Calculated properties

compound & symmetry & case & method & density of states within about 0.2 eV of the Fermi level [states/eV per atom] & mean Fermi velocity [10⁵ m/s] \\
\hline
TiWN2 & R-3m & at 6 GPa & DFT-PBE & 0.502 & 6.235 \\